Calculated properties

We ran r²SCAN+rVV10 shifted to the HSE06 gap on Na2LaHoTe4 in P2/m and found that its refractive index at 589 nm (perpendicular to the ab plane) is 2.77, its refractive index at 589 nm (along b) is 3.04 and its refractive index at 589 nm (along a) is 3.06.

We ran r²SCAN shifted to the HSE06 gap on Sr2GeO4 in Fddd and found that its refractive index at 589 nm (along a) is 1.75, its refractive index at 589 nm (along b) is 1.76 and its refractive index at 589 nm (along c) is 1.74.

We ran r²SCAN+rVV10 shifted to the HSE06 gap on TcAgLiBr6 in P-31c and found that its refractive index at 589 nm (across c) is 2.74 and its refractive index at 589 nm (along c) is 2.83.

When VZrO4 in P2/c is calculated with r²SCAN+U shifted to the HSE06 gap, the refractive index at 589 nm (along b) is 2.30, the refractive index at 589 nm (at 12° from c) is 2.32 and the refractive index at 589 nm (at 19° from a) is 2.45.